## substitutional Al on Co sites at the Σ11 (113)[1-10] symmetric tilt grain boundary of fluorite-type CoSi2, solute concentration at the boundary of 1 atom/0.94 nm²
RPBE results
remark: not checked against measurements
min E_seg vs. substitutional solute in bulk CoSi2 (E_seg < 0: segregation favored): -0.83 eV